DFT results

compound, symmetry, system, theory, result, experiment
MgZn2S2Se, P3m1, +1.5% (0001) biaxial strain, PET-OMAD-S+D3(BJ) (machine-learned potential), atomic volume 21.1 Å³/atom, -
GaGeSiO6, P2, -, DFT (LDA), lattice parameter along the a axis 5.240 Å; b 5.926 Å; lattice constant c 5.286 Å; density ρ 3.062 g/cm3; nearest-neighbor distance averaged over all atoms 1.664 Å; angle between the a and c axes of the conventional cell 118.3 deg, -
SnReS4, P-6m2, -, PBE+D3(BJ), C33 51.15 GPa; C44 1.51 GPa; ν (Hill average) 0.383, -
CuInAsCl, I2_12_12_1, +2.4% (001) biaxial strain, DFT-PBEsol, atomic volume 24.3 Å³/atom, -
FeSi, P6/mmm, -, DFT-PBE, E_f -0.31 eV per atom, FeSi (P213): formation enthalpy = -19 kcal/mol (298 K)
HfZrSnS6, P3m1, +2.25% biaxial strain in the (0001) plane, HSE06@PBE, calculated band gap Eg 1.77 eV, -
ordered MoS1.25Se0.75, P3m1, -1% (0001) biaxial strain, PBE+D3(BJ), relative change in the (0001) interplanar spacing 0.370 %, -
PdNi3Si4, Pm, -, DFT-PBEsol, density ρ 6.540 g/cm3; nearest-neighbor distance averaged over all atoms 2.298 Å; lattice parameter along the a axis 5.249 Å; b 3.353 Å; lattice constant c 5.697 Å; angle between the a and c axes of the conventional cell 90.27 deg, -